DFT results

cubic O3Y2 (space group Ia-3), vacancy on the Y sublattice paired with Zr replacing Y, charge -1, spin 1/2, on the Y site with 6 O at a mean 2.28 Å and the Y site with 6 O at a mean 2.28 Å, about C1 symmetry, nucleus: Y with 6 O at 2.20 to 2.37 Å, 2.28 Å from the atom with the most spin / r²SCAN on HSE06 geometries (remark: this charge is never the stable one; the isotropic part lacks core polarization) / isotropic part of the ⁸⁹Y hyperfine tensor 7.76 MHz / ⁸⁹Y dipolar hyperfine coupling constant T (A∥ = A_iso + 2T) -0.18 MHz